Compound	Symmetry	Case	Functional	Result
Cr3Si-type Mo3Pt	-	Fe_{Pt}, substitution level 1/8	HSE06	electronic DOS in a window of about ±0.4 eV centered on the Fermi energy 0.738 states/eV per atom; spin polarization around the Fermi energy -1.82 %; total magnetic moment per cell 4.205 μ_B; maximum local spin moment 3.312 μ_B
Co1 Ga2	Fm-3m	-	WC	electronic DOS in a window of about ±0.4 eV centered on the Fermi energy 0.617 states/eV per atom
Sc2VNi9	P4/mmm	Zr substituting for V, 1 in 4	HSE06	electronic DOS in a window of about ±0.4 eV centered on the Fermi energy 0.361 states/eV per atom
C1 Hf4 N4 Ti1	I4/m	-	PBEsol	electronic DOS in a window of about ±0.4 eV centered on the Fermi energy 0.307 states/eV per atom